## monoclinic Ca4PdIn (No. 15), (110) face, d_slab = 14.5 Å
r2SCAN+rVV10 results
workfunction: 3.33 eV

## high-temperature BaSiO3, (001) face, d_slab = 18.7 Å
DFT-r2SCAN results
electron affinity χ: 0.53 eV

## monoclinic In3Ga2P2Sb3 (No. 5), silicon at the gallium position (Si_Ga), 1-in-6 replacement
PET-OMat-S+D3(BJ) (machine-learned potential) results
substitution energy: 0.77 eV

## hexagonal ZrTiCSe (No. 186), neutral vacant carbon site (Va_C), 32-atom cell, μi = μi(pure element)
DFT-HSE06 results
remark: doubtful: it includes the strain energy of another functional's geometry
formation energy: 3.23 eV

## SnGeTe2 (Cm), (010) surface, 4.3 Å film
DFT-r2SCAN results
ionisation energy: 4.94 eV

## Pb4SSe2Te (R3m)
PET-OMat-S (machine-learned potential) results
shear modulus (VRH average): 21.78 GPa
Young's modulus (Voigt–Reuss–Hill average): 55.85 GPa
C11: 70.64 GPa
C12: 24.37 GPa
C13: 33.99 GPa
C33: 58.46 GPa

## rhombohedral K3Ag3Sb2 (No. 166)
vdW-DF3-opt2 results
shear modulus (VRH average): 11.58 GPa
Young's modulus (Voigt–Reuss–Hill average): 29.74 GPa
C11: 40.83 GPa
C12: 13.65 GPa
C13: 13.83 GPa
C33: 42.66 GPa

## tetragonal YRh2Zn4 (No. 136), (100) face, d_slab = 7.4 Å
optB88-vdW results
remark: doubtful
DOS within ~0.2 eV of EF: 0.423 states/eV per atom

## orthorhombic ScPd4ZnInGa (No. 71)
MS1 results
DOS within ~0.4 eV of EF: 0.353 states/eV per atom

## cubic Cs2TlTiCl6 (No. 225), ruthenium at the titanium position (Ru_Ti), 1-in-4 replacement
DFT-r2SCAN results
length of lattice vector a: 10.89 Å
mean dopant-site bond length (CN = 6): 2.401 Å
ΔV/V (per-atom volumes): -0.932 %

## LaYO2 (R-3m)
mBEEF results
calculated bandgap: 0.00 eV

## AgSnSb (P3m1)
rVV10 results
DOS within ~0.4 eV of EF: 0.502 states/eV per atom

## cubic LaSc2O4 (No. 227)
DFT-HSE06 results
DOS within ~0.4 eV of EF: 0.311 states/eV per atom

## Sc2Mn2CSi2 (I4/mmm), (100) surface, 7.5 Å film
DFT-HSE06 results
remark: doubtful
workfunction: 3.68 eV

## trigonal CoNi2Cu2 (No. 164), manganese at the cobalt position (Mn_Co), 1-in-7 replacement
DFT-PBEsol results
DOS within ~0.4 eV of EF: 0.927 states/eV per atom
spin polarization near the Fermi level: -43.96 %
M_tot per cell: 20.19 Bohr magnetons
largest atomic spin magnetic moment: 2.834 Bohr magnetons

## Ba2ZnBi2 (Cmc21), Te substituting for Bi (8-fold site), 1 in 12
vdW-DF3-opt2 results
remark: doubtful: it includes the strain energy of another functional's geometry
substitution energy: -1.18 eV